DFT results

CCSD(T)//ωB97X-D3(BJ) predicts that the gas-phase electron-impact dissociative ionization WO₂H₂ + e⁻ → O⁺ + W(O)H₂ + 2e⁻ (remark: not checked against measurements; a large triples correction) has a thermodynamic energy threshold E_thr at 0 K of 21.03 eV. DFT (PBEsol) predicts that the fcc Cu(111) / 1 atomic plane of hcp Ti(0001) / fcc Cu(111) junction (stacking sequence from the bottom, 4:3:4 surface-cell match, coherency strain at most 0.4%, relative azimuthal rotation of close-packed rows between neighbours 30° then 30°, twin relationship between the leads) (remark: the same calculation in r2SCAN missed its lab check; an idealized interface; a layer is distorted or partly rebuilt) has a work of adhesion (between the lower Cu and the Ti) of 3.60 J/m² and a work of adhesion Wad at the Ti/upper Cu interface of 3.71 J/m². HSE06 hybrid DFT predicts that a N3≡Ga• dangling bond near the SiO₂/GaN polar-face interfaces (0.7 Å from the SiO₂/Ga-face GaN(0001) interface (interface 1), on the GaN side) (remark: one site in one model; one charge is only metastable; this method failed its lab check on Si and SiC) has a defect transition level (0/-1) above EV of GaN of 3.76 eV, an energy from the 0/-1 defect transition level up to the GaN CBM of -0.55 eV, a 0/-1 CTL referenced to the VBM of amorphous SiO₂ of 4.80 eV and a (0/-1) charge transition level below the CBM of amorphous SiO₂ of 2.67 eV. r2SCAN+rVV10 gives a single Ru adatom on Co(0001) with a quarter monolayer of O (remark: not checked against measurements; functionals disagree on its spin; the added element's arrangement is assumed) an Ed (hopping, easiest direction) of 0.402 eV.